Calculated properties

1. (100)-oriented Zn₅Se₂Te₃ surface (Imm2), t_film = 8.3 Å: DFT-LDA electron affinity 3.6 eV
2. C54 titanium disilicide, lead on the silicon site, substituted fraction x = 1/24: PBEsol+DMFT largest lasting moment of a d shell in the paramagnet 0.105 μB, largest instantaneous moment of a d shell 1.645 μB
3. InNbZr₂, slab cut parallel to the (110) plane, thickness ≈ 12 Å, Pb substituted for the outermost In: DFT (PBEsol) mean distance to the nearest neighbour 2.901 Å, height between the outermost atoms 10.78 Å, distance from a replaced site to the nearest atom of the rest of the film 3.078 Å
4. ZrTiB4 (P6/mmm), Nb substituting for Ti, 11.1% Nb: TASK density of states within about 0.4 eV of the Fermi level 0.134 states/eV per atom
5. Ca8Rh (Fm-3m), (111) surface, 6.4 Å film: HSE06 hybrid DFT (remark: doubtful) density of states within about 0.2 eV of the Fermi level 0.669 states/eV per atom
6. A15 niobium-three-tin, antimony on the tin site, substituted fraction x = 1/8: r2SCAN meta-GGA lattice constant a 5.302 Å, mean distance from the doped site to its 12 nearest neighbours 2.953 Å, change in volume per atom -0.153 %
7. (110)-oriented AlIr₂Ta₂Sb surface (I-42d), t_film = 6.4 Å: DFT-LDA work function 4.6 eV
8. BaTa2O6 (P-31m), Ru substituting for Ta, 25% Ru: HSE06 hybrid DFT calculated widest gap near the Fermi level 2.492 eV, calculated gap between filled and empty levels 2.492 eV, net spin moment of the cell 3 μB, largest spin moment on one atom 2.187 μB [experiment: undoped BaTa2O6 (orthorhombic): band gap = 4.1 eV]
9. Pt2NiCu3, (001) film, about 11 Å thick (on the ordered crystal's own axes), with Co for the outermost Cu: r2SCAN meta-GGA work function 5.1 eV
10. Mo₃Ni₂O₈ (P6₃mc), aluminum on the nickel site (4-fold site), substituted fraction x = 1/4: AM05 net spin moment of the cell 5 μB, largest spin moment on one atom 1.443 μB
11. Sn₃CuPd₁₂ (P4/mmm), bismuth on the tin site (site 1 of 2), substituted fraction x = 1/6: r²SCAN+SOC density of states within about 0.4 eV of the Fermi level 0.636 states/eV per atom
12. hexagonal perovskite RbCoCl3 (P63/mmc), (11-20) surface, 10.4 Å film: r²SCAN+rVV10 net moment 0.6 μB per atom
13. GaAl₃N₂PSb (Amm2): PET-OMat-S (machine-learned potential) energy of mixing from Ga4N2PSb and Al4N2PSb in the Amm2 structure 0.540 meV/atom
14. ScNi2B2C (I4/mmm), (100) surface, 5.0 Å film: DFT (PBEsol) surface energy 2.6 J/m²
15. L12 Ru₃Nb (Pm-3m): GAM volume 15 Å³ per atom
16. (11-20)-oriented Pd₂PtTe₆ surface (R-3), t_film = 10.5 Å: HISS (remark: doubtful: it includes the strain energy of another functional's geometry) surface energy 0.3 J/m²
17. NiPtZr₂Ge₄ (Pm): r2SCAN meta-GGA density of states within about 0.4 eV of the Fermi level 0.419 states/eV per atom
18. (100)-oriented SnCs₂BrI₃ surface (Immm), t_film = 8.6 Å: AM05 (remark: doubtful: it includes the strain energy of another functional's geometry) surface energy 0.1 J/m²
19. MgCa₂Se₃ (Immm), arsenic on the selenium site (site 2 of 2), substituted fraction x = 1/15: r2SCAN meta-GGA substitution energy 3.0 eV
20. (110)-oriented strontium carbonate surface (Ama2), t_film = 5.4 Å: DFT (PBEsol) calculated smallest direct gap 3.772 eV
21. (100)-oriented RbFr₄Br₅ surface (Immm), t_film = 7.7 Å: DFT (PBEsol) surface energy 0.2 J/m²
22. Pt₅TiP (P4/mmm): DFT (PBEsol) density of states within about 0.4 eV of the Fermi level 0.621 states/eV per atom
23. Al₃Ga₃N₄P₂ (P-4m2), selenium on the phosphorus site, substituted fraction x = 1/8: HSE06 hybrid DFT calculated gap between filled and empty levels 0.000 eV
24. Nb2MoSe6 (C2/m), sheet, 1 layer: rev-vdW-DF2 density of states within about 0.2 eV of the Fermi level 0.341 states/eV per atom
25. (100)-oriented AlCuNb surface (I4mm), t_film = 8.6 Å: r2SCAN meta-GGA mean distance to the nearest neighbour 2.529 Å, distance between the film's outermost nuclei 7.111 Å, shortest distance between two atoms 2.444 Å
26. NiSrBaF₆ (P3m1): DFT-LDA largest spin moment on one atom 1.640 μB
27. MoP (P3m1), Fe substituting for Mo, 1 in 18: r2SCAN meta-GGA substitution energy 1.4 eV
28. In4Al4P7As (Pm), neutral Al vacancy (site 4 of 4), 32-atom cell, from the pure elements: DFT (PBEsol) defect formation energy 4.4 eV
29. AuInAs₂ (C2/m), neutral indium antisite on the arsenic site, 36-atom supercell: HSE06 hybrid DFT density of states within about 0.4 eV of the Fermi level 0.221 states/eV per atom
30. Hg₂Cd₄S₅Te (C222), neutral fluorine interstitial defect, 24-atom host supercell, chemical potentials taken from the elemental phases: LAK (remark: doubtful: it includes the strain energy of another functional's geometry) defect formation energy -1.8 eV
31. (0001)-oriented BiLaO₃ surface (R-3), t_film = 9.9 Å: HSE03 calculated smallest direct gap 1.801 eV
32. Zr3C, (11-20) film, about 8 Å thick, with Ti for the outermost Zr: HSE06 hybrid DFT work function 3.4 eV